First-principles data

P-3m1 MgBe2N2(0001) on R-3 ZnGeO3(0001) / r2SCAN+rVV10 with HSE06 band edges / valence band offset of MgBe2N2 with respect to ZnGeO3: 3.38 eV / conduction band offset of MgBe2N2 with respect to ZnGeO3: 4.34 eV
C2/c Bi2Ti4O11(100) on P-43m Cu3TaS4(100) / r2SCAN+rVV10 with HSE06 band edges / valence band offset of Bi2Ti4O11 with respect to Cu3TaS4: -1.98 eV / conduction band offset of Bi2Ti4O11 with respect to Cu3TaS4: -1.27 eV
I-42d ZnSiAs2(110) on I-42d CuGaSe2(110) / r2SCAN+rVV10 with HSE06 band edges / valence band offset of ZnSiAs2 with respect to CuGaSe2: 0.251 eV / conduction band offset of ZnSiAs2 with respect to CuGaSe2: 0.581 eV
ZrO2(001) [P42/nmc] with a Sr2B2O5(001) [P21/c] overlayer, coincidence cell 2 / r2SCAN+rVV10 with HSE06 band edges / valence band offset of Sr2B2O5 with respect to ZrO2: 0.170 eV / conduction band offset of Sr2B2O5 with respect to ZrO2: 0.645 eV
F-43m GaSb(110) on I41/amd ZrSiO4(100) / r2SCAN+rVV10 with HSE06 band edges / valence band offset of GaSb with respect to ZrSiO4: 4.62 eV / conduction band offset of GaSb with respect to ZrSiO4: -1.25 eV
Fm-3m NiO(100) on C2/m Ga2O3(100), fit 2 / r2SCAN+rVV10 with HSE06 band edges / valence band offset of NiO with respect to Ga2O3: 1.81 eV / conduction band offset of NiO with respect to Ga2O3: 2.27 eV
Y2SiO5(11-1) [C2/c] with a RuAl2(001) [Fddd] overlayer / r2SCAN+rVV10 with HSE06 band edges / valence band offset of RuAl2 with respect to Y2SiO5: 4.29 eV / conduction band offset of RuAl2 with respect to Y2SiO5: -1.67 eV
P63/mmc WSe2(0001) on P-3m1 Mg3Sb2(0001) / r2SCAN+rVV10 with HSE06 band edges / valence band offset of WSe2 with respect to Mg3Sb2: -1.01 eV / conduction band offset of WSe2 with respect to Mg3Sb2: -0.110 eV
F-43m ZnSe(110) on C2/m Gd3BiO3(100) / r2SCAN+rVV10 with HSE06 band edges (remark: 4f levels left out) / valence band offset of ZnSe with respect to Gd3BiO3: -2.41 eV / conduction band offset of ZnSe with respect to Gd3BiO3: -0.686 eV
BaS(100) [Fm-3m] with a CaHI(001) [P4/nmm] overlayer / r2SCAN+rVV10 with HSE06 band edges / valence band offset of CaHI with respect to BaS: -1.69 eV / conduction band offset of CaHI with respect to BaS: -0.836 eV
HfS2(0001) [P-3m1] with a Ba3V2O8(0001) [R-3m] overlayer / r2SCAN+rVV10 with HSE06 band edges / valence band offset of Ba3V2O8 with respect to HfS2: 0.740 eV / conduction band offset of Ba3V2O8 with respect to HfS2: 4.24 eV
Sb2S3(100) [Pnma] with a RbCl(110) [Fm-3m] overlayer / r2SCAN+rVV10 with HSE06 band edges / valence band offset of RbCl with respect to Sb2S3: -1.75 eV / conduction band offset of RbCl with respect to Sb2S3: 2.76 eV
BaZrO3(110) [Pm-3m] with an InP(110) [F-43m] overlayer / r2SCAN+rVV10 with HSE06 band edges / valence band offset of InP with respect to BaZrO3: 2.64 eV / conduction band offset of InP with respect to BaZrO3: -0.655 eV
Li2CeN2(0001) [P-3m1] with a V2O5(001) [P21/m] overlayer / r2SCAN+rVV10 with HSE06 band edges / valence band offset of V2O5 with respect to Li2CeN2: -1.91 eV / conduction band offset of V2O5 with respect to Li2CeN2: -1.76 eV
P42/mnm ZnF2(100) on R-3c Al2O3(01-12) / r2SCAN+rVV10 with HSE06 band edges / valence band offset of ZnF2 with respect to Al2O3: -0.860 eV / conduction band offset of ZnF2 with respect to Al2O3: -2.90 eV
ZnAl2O4(110) [Fd-3m] with a RbCl(110) [Fm-3m] overlayer / r2SCAN+rVV10 with HSE06 band edges / valence band offset of RbCl with respect to ZnAl2O4: -0.0926 eV / conduction band offset of RbCl with respect to ZnAl2O4: 0.160 eV
WSe2(0001) [P63/mmc] with a Dy2O2Te(101) [I4/mmm] overlayer, coincidence cell 2 / r2SCAN+rVV10 with HSE06 band edges (remark: 4f levels left out) / valence band offset of Dy2O2Te with respect to WSe2: 1.16 eV / conduction band offset of Dy2O2Te with respect to WSe2: 1.41 eV
MgTe2O5(110) [Pbcn] with a FeAs2(010) [Pnnm] overlayer / r2SCAN+rVV10 with HSE06 band edges / valence band offset of FeAs2 with respect to MgTe2O5: -0.0577 eV / conduction band offset of FeAs2 with respect to MgTe2O5: -2.01 eV
CuInO2(11-20) [R-3m] with a CuAlO2(01-12) [R-3m] overlayer / r2SCAN+rVV10 with HSE06 band edges / valence band offset of CuAlO2 with respect to CuInO2: -0.0120 eV / conduction band offset of CuAlO2 with respect to CuInO2: 1.80 eV
RbLaS2(0001) [R-3m] with a RbPrSe2(0001) [R-3m] overlayer, coincidence cell 2 / r2SCAN+rVV10 with HSE06 band edges (remark: 4f levels left out) / valence band offset of RbPrSe2 with respect to RbLaS2: 0.726 eV / conduction band offset of RbPrSe2 with respect to RbLaS2: -0.187 eV
P3121 BaZnO2(10-10) on P21/m PbTi3O7(001) / r2SCAN+rVV10 with HSE06 band edges / valence band offset of BaZnO2 with respect to PbTi3O7: -0.294 eV / conduction band offset of BaZnO2 with respect to PbTi3O7: 0.399 eV
Cu2CdSiTe4(110) [I-42m] with a Si2CN4(100) [Aea2] overlayer / r2SCAN+rVV10 with HSE06 band edges / valence band offset of Si2CN4 with respect to Cu2CdSiTe4: -2.12 eV / conduction band offset of Si2CN4 with respect to Cu2CdSiTe4: 2.51 eV
Sr3Ti2O7(001) [I4/mmm] with a NaCl(100) [Fm-3m] overlayer / r2SCAN+rVV10 with HSE06 band edges / valence band offset of NaCl with respect to Sr3Ti2O7: -1.52 eV / conduction band offset of NaCl with respect to Sr3Ti2O7: 1.71 eV
TiO2(110) [P42/mnm] with a ZrS3(001) [P21/m] overlayer / r2SCAN+rVV10 with HSE06 band edges / valence band offset of ZrS3 with respect to TiO2: 1.47 eV / conduction band offset of ZrS3 with respect to TiO2: 0.0637 eV